| Compound | System | Theory | Remark | d_avg of the bonds involved in the stretching mode [Å] |
|---|---|---|---|---|
| NH2-terminated α-cristobalite SiO2(101) (4.9 NH2/nm²) | band of the symmetric N-H stretch of hydrogen-bonded NH2 bonded to Si (one mode per cell) at the reacting site after the step N-H* + Hf(NEtMe)4 → N-Hf(NEtMe)3* + HNEtMe, 1.6 nm² per periodic cell | PBEsol | one of several forms of this termination; the product may have lower forms | 1.029 |